Computed values

According to rev-vdW-DF2//r2SCAN+rVV10, the reaction [C6H9]* + RuO4 → [C6H9]O2RuO2* at a full inhibitor layer of 1-hexyne (bound by BuCCH → C6H9* + ½ H2; 5.6 per nm²) on clean TiN(100) (1.78 nm² supercell) (remark: not checked against measurements; its electronic state is in doubt; other bonds change too; the top may be a constrained point on the way into the layer) has an E_TS − E(separated reactants) of -0.34 eV.